r2SCAN+U gives FeAl(BO3)2 (R-3) (temperature: 300) (remark: without scattering by spins) a lattice thermal conductivity along the most conductive direction at room temperature (BTE, r2SCAN+U) of 22.09 W m-1 K-1, an orientation-averaged κ$_{ph}$ at room temperature with all elements monoisotopic (Boltzmann transport, r2SCAN with a Hubbard U correction) of 21.32 W m-1 K-1, a lattice thermal conductivity along the a axis at room temperature from the Boltzmann transport equation with r2SCAN+U of 22.09 W m-1 K-1, a lattice contribution to the thermal conductivity along b at room temperature (Peierls–Boltzmann equation, r2SCAN with a Hubbard U correction) of 22.09 W m-1 K-1 and a c-axis lattice thermal conductivity at room temperature from the Boltzmann transport equation with r2SCAN+U of 18.96 W m-1 K-1.

r2SCAN+U+rVV10 predicts that 2H-barium nickelate (P6$_{3}$/mmc, no. 194) (temperature: 300) has a lattice thermal conductivity along the most conductive direction at room temperature (BTE, r2SCAN+U) of 43.83 W m-1 K-1, an orientation-averaged κ$_{ph}$ at room temperature with all elements monoisotopic (Boltzmann transport, r2SCAN with a Hubbard U correction) of 17.53 W m-1 K-1, a r2SCAN+U BTE 4ph share of heat-carrying phonon scattering at room temperature of 16.6 %, a phonon mean free path at 50% cumulative lattice thermal conductivity at room temperature (BTE, r2SCAN+U) of 19.6 nm, a lattice thermal conductivity along the a axis at room temperature from the Boltzmann transport equation with r2SCAN+U of 2.87 W m-1 K-1 and a lattice contribution to the thermal conductivity along b at room temperature (Peierls–Boltzmann equation, r2SCAN with a Hubbard U correction) of 2.87 W m-1 K-1.

r2SCAN+U gives nickel orthosilicate (Fd$\bar{3}$m, no. 227) (temperature: 300) (remark: without scattering by spins) a lattice thermal conductivity along the most conductive direction at room temperature (BTE, r2SCAN+U) of 29.09 W m-1 K-1, an orientation-averaged κ$_{ph}$ at room temperature with all elements monoisotopic (Boltzmann transport, r2SCAN with a Hubbard U correction) of 29.86 W m-1 K-1, a lattice thermal conductivity along the a axis at room temperature from the Boltzmann transport equation with r2SCAN+U of 29.09 W m-1 K-1, a lattice contribution to the thermal conductivity along b at room temperature (Peierls–Boltzmann equation, r2SCAN with a Hubbard U correction) of 29.09 W m-1 K-1 and a c-axis lattice thermal conductivity at room temperature from the Boltzmann transport equation with r2SCAN+U of 29.09 W m-1 K-1.

r2SCAN+U predicts that corundum-type cobalt(III) oxide (temperature: 300) has a lattice thermal conductivity along the most conductive direction at room temperature (BTE, r2SCAN+U) of 115.58 W m-1 K-1, an orientation-averaged κ$_{ph}$ at room temperature with all elements monoisotopic (Boltzmann transport, r2SCAN with a Hubbard U correction) of 103.15 W m-1 K-1, a r2SCAN+U BTE 4ph share of heat-carrying phonon scattering at room temperature of 1.2 %, a phonon mean free path at 50% cumulative lattice thermal conductivity at room temperature (BTE, r2SCAN+U) of 162.2 nm, a lattice thermal conductivity along the a axis at room temperature from the Boltzmann transport equation with r2SCAN+U of 96.74 W m-1 K-1 and a lattice contribution to the thermal conductivity along b at room temperature (Peierls–Boltzmann equation, r2SCAN with a Hubbard U correction) of 96.74 W m-1 K-1.

r2SCAN+U predicts that Zn$_{2}$W$_{3}$O$_{8}$ (P6$_{3}$mc, no. 186) (temperature: 300, grain: 50) has a lattice thermal conductivity along the most conductive direction at room temperature (BTE, r2SCAN+U) of 14.19 W m-1 K-1, an orientation-averaged κ$_{ph}$ at room temperature with all elements monoisotopic (Boltzmann transport, r2SCAN with a Hubbard U correction) of 11.90 W m-1 K-1, a r2SCAN+U BTE 4ph share of heat-carrying phonon scattering at room temperature of 4.3 %, a phonon mean free path at 50% cumulative lattice thermal conductivity at room temperature (BTE, r2SCAN+U) of 85.6 nm, a lattice thermal conductivity along the a axis at room temperature from the Boltzmann transport equation with r2SCAN+U of 14.19 W m-1 K-1 and a lattice contribution to the thermal conductivity along b at room temperature (Peierls–Boltzmann equation, r2SCAN with a Hubbard U correction) of 14.19 W m-1 K-1.

r2SCAN+U predicts that DyMoO$_{3}$ (Pnma, no. 62) (temperature: 300) (remark: without scattering by spins) has a lattice thermal conductivity along the most conductive direction at room temperature (BTE, r2SCAN+U) of 1.91 W m-1 K-1, an orientation-averaged κ$_{ph}$ at room temperature with all elements monoisotopic (Boltzmann transport, r2SCAN with a Hubbard U correction) of 1.75 W m-1 K-1, a lattice thermal conductivity along the a axis at room temperature from the Boltzmann transport equation with r2SCAN+U of 1.45 W m-1 K-1, a lattice contribution to the thermal conductivity along b at room temperature (Peierls–Boltzmann equation, r2SCAN with a Hubbard U correction) of 1.84 W m-1 K-1 and a c-axis lattice thermal conductivity at room temperature from the Boltzmann transport equation with r2SCAN+U of 1.91 W m-1 K-1.

r2SCAN+U predicts that LiCuO$_{2}$ (C2/m, no. 12) (temperature: 300) has a lattice thermal conductivity along the most conductive direction at room temperature (BTE, r2SCAN+U) of 33.22 W m-1 K-1, an orientation-averaged κ$_{ph}$ at room temperature with all elements monoisotopic (Boltzmann transport, r2SCAN with a Hubbard U correction) of 15.72 W m-1 K-1, a r2SCAN+U BTE 4ph share of heat-carrying phonon scattering at room temperature of 15.0 %, a phonon mean free path at 50% cumulative lattice thermal conductivity at room temperature (BTE, r2SCAN+U) of 15.7 nm, a lattice thermal conductivity along the a axis at room temperature from the Boltzmann transport equation with r2SCAN+U of 6.11 W m-1 K-1 and a lattice contribution to the thermal conductivity along b at room temperature (Peierls–Boltzmann equation, r2SCAN with a Hubbard U correction) of 33.22 W m-1 K-1.

r2SCAN+U predicts that CuBeO$_{2}$ (P4$_{2}$/mmc, no. 131) (temperature: 300) (remark: without scattering by spins) has a lattice thermal conductivity along the most conductive direction at room temperature (BTE, r2SCAN+U) of 84.39 W m-1 K-1, an orientation-averaged κ$_{ph}$ at room temperature with all elements monoisotopic (Boltzmann transport, r2SCAN with a Hubbard U correction) of 74.68 W m-1 K-1, a lattice thermal conductivity along the a axis at room temperature from the Boltzmann transport equation with r2SCAN+U of 84.39 W m-1 K-1, a lattice contribution to the thermal conductivity along b at room temperature (Peierls–Boltzmann equation, r2SCAN with a Hubbard U correction) of 84.39 W m-1 K-1 and a c-axis lattice thermal conductivity at room temperature from the Boltzmann transport equation with r2SCAN+U of 44.59 W m-1 K-1.

r2SCAN+U predicts that monoclinic barium orthotitanate (temperature: 300) has a lattice thermal conductivity along the most conductive direction at room temperature (BTE, r2SCAN+U) of 1.52 W m-1 K-1, an orientation-averaged κ$_{ph}$ at room temperature with all elements monoisotopic (Boltzmann transport, r2SCAN with a Hubbard U correction) of 1.25 W m-1 K-1, a r2SCAN+U BTE 4ph share of heat-carrying phonon scattering at room temperature of 13.3 %, a phonon mean free path at 50% cumulative lattice thermal conductivity at room temperature (BTE, r2SCAN+U) of 13.5 nm, a lattice thermal conductivity along the a axis at room temperature from the Boltzmann transport equation with r2SCAN+U of 1.12 W m-1 K-1 and a lattice contribution to the thermal conductivity along b at room temperature (Peierls–Boltzmann equation, r2SCAN with a Hubbard U correction) of 1.52 W m-1 K-1.

r2SCAN+U gives beta-vanadyl phosphate (temperature: 300) a lattice thermal conductivity along the most conductive direction at room temperature (BTE, r2SCAN+U) of 9.53 W m-1 K-1, an orientation-averaged κ$_{ph}$ at room temperature with all elements monoisotopic (Boltzmann transport, r2SCAN with a Hubbard U correction) of 5.38 W m-1 K-1, a r2SCAN+U BTE 4ph share of heat-carrying phonon scattering at room temperature of 11.9 %, a phonon mean free path at 50% cumulative lattice thermal conductivity at room temperature (BTE, r2SCAN+U) of 16.5 nm, a lattice thermal conductivity along the a axis at room temperature from the Boltzmann transport equation with r2SCAN+U of 2.96 W m-1 K-1 and a lattice contribution to the thermal conductivity along b at room temperature (Peierls–Boltzmann equation, r2SCAN with a Hubbard U correction) of 9.53 W m-1 K-1.

r2SCAN+U gives copper titanate (P1, no. 1) (temperature: 300) (remark: without scattering by spins) a lattice thermal conductivity along the most conductive direction at room temperature (BTE, r2SCAN+U) of 4.56 W m-1 K-1, an orientation-averaged κ$_{ph}$ at room temperature with all elements monoisotopic (Boltzmann transport, r2SCAN with a Hubbard U correction) of 3.97 W m-1 K-1, a lattice thermal conductivity along the a axis at room temperature from the Boltzmann transport equation with r2SCAN+U of 4.44 W m-1 K-1, a lattice contribution to the thermal conductivity along b at room temperature (Peierls–Boltzmann equation, r2SCAN with a Hubbard U correction) of 3.98 W m-1 K-1 and a c-axis lattice thermal conductivity at room temperature from the Boltzmann transport equation with r2SCAN+U of 4.19 W m-1 K-1.

r2SCAN+U gives CuCo2AuO4 (R-3m) (temperature: 300) a lattice thermal conductivity along the most conductive direction at room temperature (BTE, r2SCAN+U) of 75.40 W m-1 K-1, an orientation-averaged κ$_{ph}$ at room temperature with all elements monoisotopic (Boltzmann transport, r2SCAN with a Hubbard U correction) of 65.47 W m-1 K-1, a r2SCAN+U BTE 4ph share of heat-carrying phonon scattering at room temperature of 7.5 %, a phonon mean free path at 50% cumulative lattice thermal conductivity at room temperature (BTE, r2SCAN+U) of 82.5 nm, a lattice thermal conductivity along the a axis at room temperature from the Boltzmann transport equation with r2SCAN+U of 75.40 W m-1 K-1 and a lattice contribution to the thermal conductivity along b at room temperature (Peierls–Boltzmann equation, r2SCAN with a Hubbard U correction) of 75.40 W m-1 K-1.

r2SCAN+U gives Cu$_{13}$Mg$_{3}$Co$_{4}$Pt$_{3}$Rh$_{3}$O$_{26}$ (R3, no. 146) (temperature: 300, grain: 50) a lattice thermal conductivity along the most conductive direction at room temperature (BTE, r2SCAN+U) of 31.13 W m-1 K-1, an orientation-averaged κ$_{ph}$ at room temperature with all elements monoisotopic (Boltzmann transport, r2SCAN with a Hubbard U correction) of 26.68 W m-1 K-1, a r2SCAN+U BTE 4ph share of heat-carrying phonon scattering at room temperature of 14.4 %, a phonon mean free path at 50% cumulative lattice thermal conductivity at room temperature (BTE, r2SCAN+U) of 358.6 nm, a lattice thermal conductivity along the a axis at room temperature from the Boltzmann transport equation with r2SCAN+U of 23.95 W m-1 K-1 and a lattice contribution to the thermal conductivity along b at room temperature (Peierls–Boltzmann equation, r2SCAN with a Hubbard U correction) of 23.95 W m-1 K-1.

r2SCAN+U gives Lu2CrSbO7 (Imma) (temperature: 300) (remark: without scattering by spins) a lattice thermal conductivity along the most conductive direction at room temperature (BTE, r2SCAN+U) of 2.36 W m-1 K-1, an orientation-averaged κ$_{ph}$ at room temperature with all elements monoisotopic (Boltzmann transport, r2SCAN with a Hubbard U correction) of 2.13 W m-1 K-1, a lattice thermal conductivity along the a axis at room temperature from the Boltzmann transport equation with r2SCAN+U of 2.36 W m-1 K-1, a lattice contribution to the thermal conductivity along b at room temperature (Peierls–Boltzmann equation, r2SCAN with a Hubbard U correction) of 2.05 W m-1 K-1 and a c-axis lattice thermal conductivity at room temperature from the Boltzmann transport equation with r2SCAN+U of 1.98 W m-1 K-1.

r2SCAN+U predicts that LiWOF4 (P4/n) (temperature: 300) (remark: without scattering by spins) has a lattice thermal conductivity along the most conductive direction at room temperature (BTE, r2SCAN+U) of 4.23 W m-1 K-1, an orientation-averaged κ$_{ph}$ at room temperature with all elements monoisotopic (Boltzmann transport, r2SCAN with a Hubbard U correction) of 2.30 W m-1 K-1, a lattice thermal conductivity along the a axis at room temperature from the Boltzmann transport equation with r2SCAN+U of 1.32 W m-1 K-1, a lattice contribution to the thermal conductivity along b at room temperature (Peierls–Boltzmann equation, r2SCAN with a Hubbard U correction) of 1.32 W m-1 K-1 and a c-axis lattice thermal conductivity at room temperature from the Boltzmann transport equation with r2SCAN+U of 4.23 W m-1 K-1.

r2SCAN+U gives Sr$_{4}$HgMn$_{2}$O$_{9}$ (P321, no. 150) (temperature: 300) (remark: without scattering by spins) a lattice thermal conductivity along the most conductive direction at room temperature (BTE, r2SCAN+U) of 3.07 W m-1 K-1, an orientation-averaged κ$_{ph}$ at room temperature with all elements monoisotopic (Boltzmann transport, r2SCAN with a Hubbard U correction) of 2.11 W m-1 K-1, a lattice thermal conductivity along the a axis at room temperature from the Boltzmann transport equation with r2SCAN+U of 1.60 W m-1 K-1, a lattice contribution to the thermal conductivity along b at room temperature (Peierls–Boltzmann equation, r2SCAN with a Hubbard U correction) of 1.60 W m-1 K-1 and a c-axis lattice thermal conductivity at room temperature from the Boltzmann transport equation with r2SCAN+U of 3.07 W m-1 K-1.

r2SCAN+U gives MgNi$_{2}$O$_{4}$ (P2/m, no. 10) (temperature: 300) (remark: without scattering by spins) a lattice thermal conductivity along the most conductive direction at room temperature (BTE, r2SCAN+U) of 36.91 W m-1 K-1, an orientation-averaged κ$_{ph}$ at room temperature with all elements monoisotopic (Boltzmann transport, r2SCAN with a Hubbard U correction) of 25.18 W m-1 K-1, a lattice thermal conductivity along the a axis at room temperature from the Boltzmann transport equation with r2SCAN+U of 20.24 W m-1 K-1, a lattice contribution to the thermal conductivity along b at room temperature (Peierls–Boltzmann equation, r2SCAN with a Hubbard U correction) of 36.91 W m-1 K-1 and a c-axis lattice thermal conductivity at room temperature from the Boltzmann transport equation with r2SCAN+U of 16.12 W m-1 K-1.

When CuO (C2/c) is measured, the thermal conductivity is 17.7 W/(m K) (ceramic, 311 K, bulk density 6.76 g/cm3) and the thermal conductivity is 13.5 W/(m K) (298 K). r2SCAN+U gives CuO (P42/mmc) (temperature: 300) (remark: without scattering by spins) a lattice thermal conductivity along the most conductive direction at room temperature (BTE, r2SCAN+U) of 68.40 W m-1 K-1, an orientation-averaged κ$_{ph}$ at room temperature with all elements monoisotopic (Boltzmann transport, r2SCAN with a Hubbard U correction) of 58.10 W m-1 K-1, a lattice thermal conductivity along the a axis at room temperature from the Boltzmann transport equation with r2SCAN+U of 68.40 W m-1 K-1, a lattice contribution to the thermal conductivity along b at room temperature (Peierls–Boltzmann equation, r2SCAN with a Hubbard U correction) of 68.40 W m-1 K-1 and a c-axis lattice thermal conductivity at room temperature from the Boltzmann transport equation with r2SCAN+U of 32.45 W m-1 K-1.

r2SCAN+U gives AlTiSbO6 (P42nm) (temperature: 300) a lattice thermal conductivity along the most conductive direction at room temperature (BTE, r2SCAN+U) of 18.46 W m-1 K-1, an orientation-averaged κ$_{ph}$ at room temperature with all elements monoisotopic (Boltzmann transport, r2SCAN with a Hubbard U correction) of 17.24 W m-1 K-1, a r2SCAN+U BTE 4ph share of heat-carrying phonon scattering at room temperature of 2.7 %, a phonon mean free path at 50% cumulative lattice thermal conductivity at room temperature (BTE, r2SCAN+U) of 69.9 nm, a lattice thermal conductivity along the a axis at room temperature from the Boltzmann transport equation with r2SCAN+U of 16.44 W m-1 K-1 and a lattice contribution to the thermal conductivity along b at room temperature (Peierls–Boltzmann equation, r2SCAN with a Hubbard U correction) of 16.44 W m-1 K-1.

r2SCAN+U predicts that CsCuO (I4/mmm, no. 139) (temperature: 300) has a lattice thermal conductivity along the most conductive direction at room temperature (BTE, r2SCAN+U) of 1.32 W m-1 K-1, an orientation-averaged κ$_{ph}$ at room temperature with all elements monoisotopic (Boltzmann transport, r2SCAN with a Hubbard U correction) of 1.24 W m-1 K-1, a r2SCAN+U BTE 4ph share of heat-carrying phonon scattering at room temperature of 13.2 %, a phonon mean free path at 50% cumulative lattice thermal conductivity at room temperature (BTE, r2SCAN+U) of 13.3 nm, a lattice thermal conductivity along the a axis at room temperature from the Boltzmann transport equation with r2SCAN+U of 1.20 W m-1 K-1 and a lattice contribution to the thermal conductivity along b at room temperature (Peierls–Boltzmann equation, r2SCAN with a Hubbard U correction) of 1.20 W m-1 K-1.

r2SCAN+U gives La$_{7}$Mo$_{7}$O$_{30}$ (R$\bar{3}$, no. 148) (temperature: 300) (remark: without scattering by spins) a lattice thermal conductivity along the most conductive direction at room temperature (BTE, r2SCAN+U) of 2.54 W m-1 K-1, an orientation-averaged κ$_{ph}$ at room temperature with all elements monoisotopic (Boltzmann transport, r2SCAN with a Hubbard U correction) of 2.21 W m-1 K-1, a lattice thermal conductivity along the a axis at room temperature from the Boltzmann transport equation with r2SCAN+U of 2.04 W m-1 K-1, a lattice contribution to the thermal conductivity along b at room temperature (Peierls–Boltzmann equation, r2SCAN with a Hubbard U correction) of 2.04 W m-1 K-1 and a c-axis lattice thermal conductivity at room temperature from the Boltzmann transport equation with r2SCAN+U of 2.54 W m-1 K-1.

r2SCAN+U predicts that MgNiMnF$_{6}$ (P4$_{2}$nm, no. 102) (temperature: 300) (remark: without scattering by spins) has a lattice thermal conductivity along the most conductive direction at room temperature (BTE, r2SCAN+U) of 9.51 W m-1 K-1, an orientation-averaged κ$_{ph}$ at room temperature with all elements monoisotopic (Boltzmann transport, r2SCAN with a Hubbard U correction) of 8.29 W m-1 K-1, a lattice thermal conductivity along the a axis at room temperature from the Boltzmann transport equation with r2SCAN+U of 7.54 W m-1 K-1, a lattice contribution to the thermal conductivity along b at room temperature (Peierls–Boltzmann equation, r2SCAN with a Hubbard U correction) of 7.54 W m-1 K-1 and a c-axis lattice thermal conductivity at room temperature from the Boltzmann transport equation with r2SCAN+U of 9.51 W m-1 K-1.

r2SCAN+U predicts that ilmenite-type NiMnO$_{3}$ (R$\bar{3}$, no. 148) (temperature: 300) (remark: without scattering by spins) has a lattice thermal conductivity along the most conductive direction at room temperature (BTE, r2SCAN+U) of 25.99 W m-1 K-1, an orientation-averaged κ$_{ph}$ at room temperature with all elements monoisotopic (Boltzmann transport, r2SCAN with a Hubbard U correction) of 25.49 W m-1 K-1, a lattice thermal conductivity along the a axis at room temperature from the Boltzmann transport equation with r2SCAN+U of 25.99 W m-1 K-1, a lattice contribution to the thermal conductivity along b at room temperature (Peierls–Boltzmann equation, r2SCAN with a Hubbard U correction) of 25.99 W m-1 K-1 and a c-axis lattice thermal conductivity at room temperature from the Boltzmann transport equation with r2SCAN+U of 23.13 W m-1 K-1.

r2SCAN+U predicts that LiAlCr4O8 (F-43m) (temperature: 300) (remark: without scattering by spins) has a lattice thermal conductivity along the most conductive direction at room temperature (BTE, r2SCAN+U) of 54.42 W m-1 K-1, an orientation-averaged κ$_{ph}$ at room temperature with all elements monoisotopic (Boltzmann transport, r2SCAN with a Hubbard U correction) of 55.14 W m-1 K-1, a lattice thermal conductivity along the a axis at room temperature from the Boltzmann transport equation with r2SCAN+U of 54.42 W m-1 K-1, a lattice contribution to the thermal conductivity along b at room temperature (Peierls–Boltzmann equation, r2SCAN with a Hubbard U correction) of 54.42 W m-1 K-1 and a c-axis lattice thermal conductivity at room temperature from the Boltzmann transport equation with r2SCAN+U of 54.42 W m-1 K-1.

r2SCAN+U predicts that Cu$_{2}$BeO$_{4}$ (I4$_{1}$/amd, no. 141) (temperature: 300) has a lattice thermal conductivity along the most conductive direction at room temperature (BTE, r2SCAN+U) of 52.87 W m-1 K-1, an orientation-averaged κ$_{ph}$ at room temperature with all elements monoisotopic (Boltzmann transport, r2SCAN with a Hubbard U correction) of 39.73 W m-1 K-1, a r2SCAN+U BTE 4ph share of heat-carrying phonon scattering at room temperature of 5.0 %, a phonon mean free path at 50% cumulative lattice thermal conductivity at room temperature (BTE, r2SCAN+U) of 78.1 nm, a lattice thermal conductivity along the a axis at room temperature from the Boltzmann transport equation with r2SCAN+U of 52.87 W m-1 K-1 and a lattice contribution to the thermal conductivity along b at room temperature (Peierls–Boltzmann equation, r2SCAN with a Hubbard U correction) of 52.87 W m-1 K-1.

r2SCAN+U predicts that Pt$_{2}$VO$_{6}$ (C2/m, no. 12) (temperature: 300, grain: 50) (remark: without scattering by spins) has a lattice thermal conductivity along the most conductive direction at room temperature (BTE, r2SCAN+U) of 32.42 W m-1 K-1, an orientation-averaged κ$_{ph}$ at room temperature with all elements monoisotopic (Boltzmann transport, r2SCAN with a Hubbard U correction) of 23.14 W m-1 K-1, a lattice thermal conductivity along the a axis at room temperature from the Boltzmann transport equation with r2SCAN+U of 17.95 W m-1 K-1, a lattice contribution to the thermal conductivity along b at room temperature (Peierls–Boltzmann equation, r2SCAN with a Hubbard U correction) of 32.42 W m-1 K-1 and a c-axis lattice thermal conductivity at room temperature from the Boltzmann transport equation with r2SCAN+U of 19.18 W m-1 K-1.

r2SCAN+U gives CuPtO2 (Pmna) (temperature: 300) (remark: without scattering by spins) a lattice thermal conductivity along the most conductive direction at room temperature (BTE, r2SCAN+U) of 57.71 W m-1 K-1, an orientation-averaged κ$_{ph}$ at room temperature with all elements monoisotopic (Boltzmann transport, r2SCAN with a Hubbard U correction) of 53.12 W m-1 K-1, a lattice thermal conductivity along the a axis at room temperature from the Boltzmann transport equation with r2SCAN+U of 57.71 W m-1 K-1, a lattice contribution to the thermal conductivity along b at room temperature (Peierls–Boltzmann equation, r2SCAN with a Hubbard U correction) of 42.42 W m-1 K-1 and a c-axis lattice thermal conductivity at room temperature from the Boltzmann transport equation with r2SCAN+U of 55.72 W m-1 K-1.

r2SCAN+U predicts that BiMnAuO$_{5}$ (Pbam, no. 55) (temperature: 300) (remark: without scattering by spins) has a lattice thermal conductivity along the most conductive direction at room temperature (BTE, r2SCAN+U) of 5.41 W m-1 K-1, an orientation-averaged κ$_{ph}$ at room temperature with all elements monoisotopic (Boltzmann transport, r2SCAN with a Hubbard U correction) of 4.32 W m-1 K-1, a lattice thermal conductivity along the a axis at room temperature from the Boltzmann transport equation with r2SCAN+U of 2.59 W m-1 K-1, a lattice contribution to the thermal conductivity along b at room temperature (Peierls–Boltzmann equation, r2SCAN with a Hubbard U correction) of 4.89 W m-1 K-1 and a c-axis lattice thermal conductivity at room temperature from the Boltzmann transport equation with r2SCAN+U of 5.41 W m-1 K-1.

r2SCAN+U gives potassium tetratitanate (C2/c, no. 15) (temperature: 300) a lattice thermal conductivity along the most conductive direction at room temperature (BTE, r2SCAN+U) of 2.16 W m-1 K-1, an orientation-averaged κ$_{ph}$ at room temperature with all elements monoisotopic (Boltzmann transport, r2SCAN with a Hubbard U correction) of 1.43 W m-1 K-1, a r2SCAN+U BTE 4ph share of heat-carrying phonon scattering at room temperature of 14.0 %, a phonon mean free path at 50% cumulative lattice thermal conductivity at room temperature (BTE, r2SCAN+U) of 2.6 nm, a lattice thermal conductivity along the a axis at room temperature from the Boltzmann transport equation with r2SCAN+U of 1.97 W m-1 K-1 and a lattice contribution to the thermal conductivity along b at room temperature (Peierls–Boltzmann equation, r2SCAN with a Hubbard U correction) of 0.55 W m-1 K-1.

r2SCAN+U predicts that ZnMoO2 (P42/mmc) (temperature: 300) (remark: without scattering by spins) has a lattice thermal conductivity along the most conductive direction at room temperature (BTE, r2SCAN+U) of 18.90 W m-1 K-1, an orientation-averaged κ$_{ph}$ at room temperature with all elements monoisotopic (Boltzmann transport, r2SCAN with a Hubbard U correction) of 20.13 W m-1 K-1, a lattice thermal conductivity along the a axis at room temperature from the Boltzmann transport equation with r2SCAN+U of 18.90 W m-1 K-1, a lattice contribution to the thermal conductivity along b at room temperature (Peierls–Boltzmann equation, r2SCAN with a Hubbard U correction) of 18.90 W m-1 K-1 and a c-axis lattice thermal conductivity at room temperature from the Boltzmann transport equation with r2SCAN+U of 18.61 W m-1 K-1.

r2SCAN+U predicts that Y4Ni3HfO14 (R-3m) (temperature: 300) has a lattice thermal conductivity along the most conductive direction at room temperature (BTE, r2SCAN+U) of 4.35 W m-1 K-1, an orientation-averaged κ$_{ph}$ at room temperature with all elements monoisotopic (Boltzmann transport, r2SCAN with a Hubbard U correction) of 4.27 W m-1 K-1, a r2SCAN+U BTE 4ph share of heat-carrying phonon scattering at room temperature of 24.5 %, a phonon mean free path at 50% cumulative lattice thermal conductivity at room temperature (BTE, r2SCAN+U) of 41.9 nm, a lattice thermal conductivity along the a axis at room temperature from the Boltzmann transport equation with r2SCAN+U of 4.35 W m-1 K-1 and a lattice contribution to the thermal conductivity along b at room temperature (Peierls–Boltzmann equation, r2SCAN with a Hubbard U correction) of 4.35 W m-1 K-1.

r2SCAN+U predicts that Ni2FeF6 (P42/mnm) (temperature: 300) (remark: without scattering by spins) has a lattice thermal conductivity along the most conductive direction at room temperature (BTE, r2SCAN+U) of 14.00 W m-1 K-1, an orientation-averaged κ$_{ph}$ at room temperature with all elements monoisotopic (Boltzmann transport, r2SCAN with a Hubbard U correction) of 11.52 W m-1 K-1, a lattice thermal conductivity along the a axis at room temperature from the Boltzmann transport equation with r2SCAN+U of 10.11 W m-1 K-1, a lattice contribution to the thermal conductivity along b at room temperature (Peierls–Boltzmann equation, r2SCAN with a Hubbard U correction) of 10.11 W m-1 K-1 and a c-axis lattice thermal conductivity at room temperature from the Boltzmann transport equation with r2SCAN+U of 14.00 W m-1 K-1.